Task: estimate the LDA + Kubo-Greenwood on PBEsol geometries result for randomly distributed Si_Co substitutional defects in Co2 Si1 in No. 62 (orientational average without atomic motion, starting from ferromagnetic order, defects on 5% of cobalt positions or 3.1 out of 100 sites in the crystal) (remark: may be somewhat high, as the method gives the perfect crystal a resistivity too; unreliable and perhaps mostly an artifact, as the method gives even the perfect crystal a sizable resistivity; the host has few or slow carriers, so it may be off severalfold; any ferromagnetism of this host is weak, and may not be real).
Answer: residual electrical resistivity of the up-spin subband alone (initial moments taken as spin up) 220 μΩ·cm and spin-resolved residual resistivity for spin opposite to the starting magnetization 300 μΩ·cm

Task: estimate the r2SCAN + Kubo-Greenwood on PBEsol geometries result for randomly distributed Ni_Al substitutional defects in Al1 Ni3 in No. 221 (orientational average without atomic motion, starting from ferromagnetic order, defects on 48% of aluminum positions or 12.0 out of 100 sites in the crystal) (remark: spin-orbit coupling, which is left out, would probably raise it; any ferromagnetism of this host is weak, and may not be real; this functional tends to overestimate metals' moments).
Answer: residual electrical resistivity of the up-spin subband alone (initial moments taken as spin up) 32 μΩ·cm and spin-resolved residual resistivity for spin opposite to the starting magnetization 100 μΩ·cm